First-principles data

Task: estimate the PBEsol+DMFT result for vanadium on the Hg site in stannite-type Cu2HgGeS4 (1/5 substitution).
Answer: largest lasting moment of a d shell in the paramagnet 2.901 μB and largest instantaneous moment of a d shell 3.065 μB

Task: estimate the r2SCAN meta-GGA result for Sr2NiSi3 (space group #25).
Answer: density of states within about 0.4 eV of the Fermi level 0.387 states/eV per atom

Q: What does optB88-vdW give for Ge2Te (space group P21/m)?
A: The volume is 29.4 Å³/atom.

Q: What does rVV10 give for Mn3CoNi4Al8 (space group #139)?
A: The volume is 12.4 Å³/atom.

Q: What does MS0 give for the point defect Mn_{Fe} in Fe2TlS2 (space group #139) (1/10 substitution)?
A: The density of states within about 0.4 eV of the Fermi level is 0.450 states/eV per atom.

Q: What does optB88-vdW give for the (11-20) face of La2Pt3NiIn2 (space group #156) (film 4.6 angstroms in thickness)?
A: The calculated band gap is 0.00 eV.

Task: estimate the r²SCAN+SOC result for Sr2Ni3AuSb4 (space group #21).
Answer: density of states within about 0.4 eV of the Fermi level 0.487 states/eV per atom

Task: estimate the DFT (PBEsol) result for BaY2O4 (space group Fd-3m).
Answer: electron effective mass 0.45 m_e

Q: What does r2SCAN meta-GGA give for Ta3Ir2PdGaAlIn (space group #6)?
A: The density is 14.20 g/cm³, the mean distance to the nearest neighbour is 2.661 Å, the lattice constant a is 7.556 Å, the lattice constant b is 2.928 Å, the lattice constant c is 7.586 Å and the β of the conventional cell is 119.8 °.

Q: What does TASK give for a two-dimensional structure of Ga2SeS (space group #6) (2 layers thick) (remark: doubtful)?
A: The electron effective mass is 0.55 m_e.

Task: estimate the HSE06 hybrid DFT result for the (100) face of Ga2Al3As3Sb2 (space group #119) (film 8.3 angstroms in thickness).
Answer: mean distance to the nearest neighbour 2.504 Å, distance between the film's outermost nuclei 7.046 Å and shortest distance between two atoms 2.428 Å

Q: What does HSE06 hybrid DFT give for the (100) face of CsSbF4 (space group #5) (film 7.5 angstroms in thickness)?
A: The ionization potential is 7.53 eV.

Task: estimate the r2SCAN meta-GGA result for the (11-20) face of BaPd2Au (space group #166) (film 11.6 angstroms in thickness).
Answer: work function 3.55 eV

Q: What does SOGGA11 give for YPt5AlGa (space group #42)?
A: The calculated band gap is 0.00 eV.

Task: estimate the rMS-RPBEl result for the (110) surface of VCr2Mn (space group F-43m) (4.0 Å film) (remark: doubtful).
Answer: density of states within about 0.2 eV of the Fermi level 0.805 states/eV per atom, spin polarisation near the Fermi level -54.90 % and largest spin moment on one atom 3.346 μB

Q: What does MACE-MPA-0 (machine-learned potential) give for a neutral Cu-on-Ga antisite in Mg4CuGa (space group C2/c) (24-atom cell, from the pure elements)?
A: The formation energy is 0.34 eV.

Task: estimate the r2SCAN meta-GGA result for Ba4Mg2AsO5 (space group #5) (closely spaced dopants).
Answer: lattice constant a 5.924 Å, lattice constant b 11.44 Å, lattice constant c 14.23 Å and shortest distance between the two As atoms 2.990 Å

Task: estimate the r2SCAN meta-GGA result for SnPd7Te8 (space group #10) (middle pair) (remark: doubtful).
Answer: interaction energy of the pair (negative for attraction) -0.218 eV

Task: estimate the GLLB-SC result for Ga3SiCPN2 (space group #6).
Answer: electron effective mass 0.24 m_e

Task: estimate the DFT-LDA result for the point defect Ga_{In} in Bi2Te3-type In2Te3 (1/14 substitution) (remark: doubtful: it includes the strain energy of another functional's geometry).
Answer: substitution energy 0.30 eV

Q: What does HSE06 hybrid DFT give for Ta4Nb3W3 (space group #38)?
A: The density of states within about 0.4 eV of the Fermi level is 0.829 states/eV per atom.

Task: estimate the DFT (PBEsol) result for the point defect W_{Nb} (3-fold site) in LiBa5Nb4O15 (space group #166) (1/4 substitution).
Answer: substitution energy 1.99 eV

Q: What does PBEsol+DMFT give for the point defect v_{O}⁰ (site 3 of 4) in HFeO2 (space group #1) (32-atom simulation cell)?
A: The largest lasting moment of a d shell in the paramagnet is 4.717 μB and the largest instantaneous moment of a d shell is 4.743 μB.

Task: estimate the SG4 result for the (11-20) face of LuLaO2 (space group #166) (film 8.4 angstroms in thickness).
Answer: density of states within about 0.2 eV of the Fermi level 0.530 states/eV per atom

Task: estimate the r2SCAN meta-GGA result for Cs2Li2TiTe4 (space group #3).
Answer: hole mass (harmonic mean over directions) 0.677 m_e

Task: estimate the HSE06 hybrid DFT result for the (100) face of CeRu2P2 (space group #139) (film 4.0 angstroms in thickness).
Answer: work function 4.22 eV

Task: estimate the HSE06 hybrid DFT result for SrInGaO4 (space group #74).
Answer: calculated band gap 3.38 eV

Task: estimate the HSE06 hybrid DFT result for CrPt7 (space group #225).
Answer: density of states within about 0.4 eV of the Fermi level 0.874 states/eV per atom and largest spin moment on one atom 3.648 μB

Experiment gives bulk ZrS3 (ZrSe3 type, P21/m) a smallest direct gap of 2.57 eV (single crystal, E perpendicular to b, optical absorption).
Q: What does HISS give for a two-dimensional structure of ZrS3 (space group #11) (1-layer-thick film)?
A: The calculated smallest direct gap is 2.435 eV.

Task: estimate the HSE06 hybrid DFT result for the point defect As_{Sb} (site 4 of 6) in In2GaAl3Sb6 (space group #6) (1/24 substitution).
Answer: substitution energy -0.39 eV

Q: What does r2SCAN meta-GGA give for InGa7P6Sb2 (space group Pm)?
A: The lattice constant a is 8.031 Å, the lattice constant b is 4.014 Å and the lattice constant c is 12.02 Å.

Q: What does r²SCAN+rVV10 give for the point defect Pb_{Sn} in SnC2O4 (space group #15) (1/6 substitution) (remark: doubtful)?
A: The lattice constant c is 8.090 Å.